Computed values

DFT (LDA) gives the point defect Zn_Ni in tetragonal Ti4NiCu [P4/mmm] (1 out of 4) (remark: doubtful: it includes the strain energy of another functional's geometry) a substitution energy E_sub of 0.63 eV. r2SCAN+D3(BJ) predicts that a two-dimensional (2D) nanosheet of triclinic H3CdSI3 [P1] (4-layer) has an energy of cleavage of 0.18 J m⁻². DFT-PBEsol gives rhombohedral Cd3PbTa4O14 [R-3m] a direction-averaged hole mass m_h (harmonic mean) of 1.522 mₑ and a ΔH_mix relative to Pb2Ta2O7 (Fd-3m) and Cd2Ta2O7 (Fd-3m) of -21.69 meV/atom. DFT-HSE06 predicts that the point defect Al_B in orthorhombic GaBNP [Pmc2_1] (1 out of 8) has a calculated largest energy gap near the Fermi level of 1.496 eV and a calculated energy separation between the highest filled and lowest empty states of 1.496 eV. DFT-HSE06 gives the (11-20) surface of trigonal BaSc2S3 [P-3m1] (3.8 Å slab) a workfunction of 2.07 eV. optB88-vdW gives monoclinic Mg4Rh2IrAu [C2/m] a calculated energy band gap of 0.00 eV. PBEsol+D3(BJ) gives a neutral Cl interstitial in La2H2Cl3I [P3m1] (32-atom cell) a calculated largest energy gap near the Fermi level of 3.089 eV and a calculated energy separation between the highest filled and lowest empty states of 0.000 eV. DFT-HSE06 gives the (110) surface of orthorhombic La2RhSn4 [Amm2] (4.8 Å slab) (remark: doubtful: it includes the strain energy of another functional's geometry) a specific surface energy of 0.92 J m⁻².